{"compound": "KAg2", "space_group": "P6_3/mmc", "system": "(10-10) facet, 5.0 Å film", "method": "LDA", "workfunction [eV]": 2.27}
{"compound": "Pd5AuAl6", "space_group": "P2/m", "system": "(001) facet, 13.0 Å film", "method": "HSE", "workfunction [eV]": 4.86}
{"compound": "IrRhCoAl3", "space_group": "P4mm", "system": "(110) facet, 4.2 Å film", "method": "LDA", "workfunction [eV]": 4.92}
{"compound": "Co4PdNi", "space_group": "P-6m2", "system": "(11-20) facet, 7.6 Å film", "method": "GGA-PBEsol", "workfunction [eV]": 4.59}
{"compound": "Mg3Ir2PtIn3", "space_group": "P-62m", "system": "(10-10) facet, 6.6 Å film", "method": "r²SCAN+SOC", "workfunction [eV]": 4.26}
{"compound": "Au3InGaSb", "system": "(100) film, about 8 Å thick (on the ordered crystal's own axes)", "method": "r²SCAN", "workfunction [eV]": 4.44}
{"compound": "NiAs-type IrSn", "space_group": "P6_3/mmc", "system": "(110) facet, 10.4 Å film", "method": "SOGGA", "workfunction [eV]": 4.40}
{"compound": "TaMoN", "space_group": "P4/nmm", "system": "(101) facet, 8.6 Å film", "method": "HSE", "workfunction [eV]": 4.64}